Simulation summary

According to vdW-DF3-opt2, Ag2AuS4TiTl (No. 111) (remark: doubtful: the cell and its end members may not have kept one structure) has a ΔH_mix relative to Ag3TlTiS4 (P-43m) and Au3TlTiS4 (P-43m) of 0.248 meV atom⁻¹.

According to vdW-DF-cx, AgAu2TlTiS4 (P-42m) (remark: doubtful: the cell and its end members may not have kept one structure) has a ΔH_mix relative to Ag3TlTiS4 (P-43m) and Au3TlTiS4 (P-43m) of 0.437 meV atom⁻¹.